Simulation summary

With r2SCAN+U, we obtain for Al1 Fe1 O6 Y2 [P2_1/c] (at T = 600 K) a frequency below which heat is carried (50%) of 74 cm-1 and a frequency below which heat is carried (90%) of 245 cm-1.
With DFT (r2SCAN), we obtain for CeEr3S6 [P21/m] (at 600 K) a frequency below which heat is carried (50%) of 42 cm-1 and a frequency below which heat is carried (90%) of 102 cm-1.
Calculations on Ga1 In1 Mg1 Te4 [I-4] (at T = 600 K) with r2SCAN+rVV10 yield a frequency below which heat is carried (50%) of 28 cm-1 and a frequency below which heat is carried (90%) of 61 cm-1.
With DFT (r2SCAN), we obtain for A-type Dy2O3 (at T = 600 K) a frequency below which heat is carried (50%) of 74 cm-1 and a frequency below which heat is carried (90%) of 387 cm-1.
Calculations on ordered Mg0.5Cd0.5S [I4_1/amd] (at T = 300 K) with DFT (r2SCAN) yield a frequency below which heat is carried (50%) of 32 cm-1 and a frequency below which heat is carried (90%) of 167 cm-1.
Calculations on Ba1 Ga2 Ge2 O8 [P2_1/c] (at T = 600 K) with DFT (r2SCAN) yield a frequency below which heat is carried (50%) of 34 cm-1 and a frequency below which heat is carried (90%) of 138 cm-1.
Calculations on Cu1 Mg5 O6 [C2/m] (at T = 600 K) with DFT (r2SCAN) yield a frequency below which heat is carried (50%) of 99 cm-1 and a frequency below which heat is carried (90%) of 371 cm-1.
With r2SCAN+rVV10, we obtain for CuPt-ordered In0.5Ga0.5As [R3m] (at T = 600 K) a frequency below which heat is carried (50%) of 45 cm-1 and a frequency below which heat is carried (90%) of 105 cm-1.